Compound  Space group  System  Theory  Remark  Result
H-covered Ru(0001) (θ = 1 ML, fcc sites)  -  C atom (in C16H40N4Ta, which has no bond to the surface; bonded to N and 3 C) of reacted Ta(NtBu)(NEt2)3 (turned into C16H40N4Ta (with H from the slab, with no bond to the surface)), areal coverage of 0.63 per square nanometer  r2SCAN+rVV10  other products may be lower  bond length C-N 1.44 Å; bond length C-C 1.53 Å; height above the adsorbate-free surface's top heavy atom 7.8 Å
β-gallium sesquioxide  C2/m  Ca-Si pair (Ca_{Ga}–Si_{Ga}), ground-state configuration in each charge state  HSE06  the supercell may bias an open shell's anisotropy; not checked against measurements  change in formation energy at a hydrostatic volume change of -1.5% (charge +1, Fermi level at the valence band top) 142 meV; change in formation energy at a hydrostatic volume change of +1.5% (charge +1, Fermi level at the valence band top) -151 meV; change in formation energy at -2% biaxial strain in the (001) plane (charge +1, Fermi level at the valence band top) 322 meV; change in formation energy at +2% biaxial strain in the (001) plane (charge +1, Fermi level at the valence band top) -267 meV; change in formation energy at -1% strain under uniaxial stress along [100] (charge +1, Fermi level at the valence band top) 51 meV; change in formation energy at +1% strain under uniaxial stress along [100] (charge +1, Fermi level at the valence band top) -50 meV
α-cristobalite SiO2(101) with 4.9 single silanols per nm²  -  Ga atom (bonded to 3 C, and to O of the surface) of intact adsorbed Ga(tBu)3, coverage 0.61 per nm²  HSE06 ΔSCF on r2SCAN+rVV10 geometries  its lab check passed, but had no case like this; its calibration, in a metal, may not carry over  core-level Ga 2p3/2 binding energy (from the vacuum level of the adsorbate-free surface, calibrated to one measured line) 1121.42 eV
amorphous indium gallium zinc oxide with an atomic ratio of In:Ga:Zn = 10:1:1  -  O atom (bonded to 3 In; 3.74 Å from the defect) at interstitial H (charge +1; as a hydroxyl; nearest metals Zn at 2.5 Å, In at 2.8 Å, In at 2.9 Å, In at 3.0 Å and In at 3.0 Å)  HSE06 on r2SCAN geometries  such values missed their lab check; a learned potential made the glass; the structure isn't a minimum in HSE06; includes a lasting rearrangement of the glass  quadrupole coupling C_Q of ¹⁷O 5.98 MHz
amorphous indium gallium zinc oxide with an atomic ratio of In:Ga:Zn = 2:1:1  -  In atom (neighbours O at 2.08, 2.18, 2.21, 2.28 and 2.31 Å; H at 2.02 Å; nearest metal Zn at 2.96 Å; 2.02 Å from the defect) at an O vacancy with one H 2.0 Å away (charge 0; as H on metal; the missing O was bonded to 2 In and 2 Zn; the metals nearest to the vacant site are In at 2.1 Å, In at 2.2 Å, Zn at 2.2 Å, Zn at 2.4 Å and Zn at 3.4 Å)  LAK on r2SCAN geometries  not checked against measurements; a learned potential made the glass; it may ionize in a larger cell; the isotropic part lacks core polarization; this form is never the stable one in HSE06  isotropic ¹¹⁵In hyperfine coupling 228 MHz; principal ¹¹⁵In hyperfine value (smallest in size) 218 MHz; principal ¹¹⁵In hyperfine value (middle in size) 218 MHz; principal ¹¹⁵In hyperfine value (largest in size) 248 MHz
gallium mononitride  -  Fe-vacancy pair (Fe_{Ga}–V_{N}), net magnetization 5 μB (q = +3), 4 μB (q = +2), metastable geometry for q = +2  HISS  such values missed their lab check  vertical emission energy if radiative (electron capture at charge +3) 2.34 eV; vertical photoionization energy (hole release from charge +3) 1.72 eV
O dangling bond (backed by two Al) with F in place of the O near the interface of amorphous Al2O3 on monolayer MoS2  -  2.1 Å into the a-Al2O3 from interface 2  HSE06+D3(BJ)  one site in one model  net spin moment (charge state 0) 0.00 μB; length of the F atom's shortest bond, to Al (charge state 0) 1.680 Å; intrinsic atomic orbital (IAO) charge of the F atom (charge state 0) -0.59 e
isolated (0001)-oriented La2O3 film with 6 cation layers, taken from the hexagonal P-3m1 structure  -  clean 2×2 slab cell, 1 Sc replacing La per 53 Å² cell, dopants in the surface cation layer, indices w.r.t. the 3.9 × 3.9 × 6.1 Å cell  one-shot HSE06 on r2SCAN+rVV10 orbitals and geometries  the same calculation in r2SCAN+rVV10 missed its lab check; includes a lasting rearrangement of the host  segregation energy from the film's middle (negative if favorable) -0.288 eV per Sc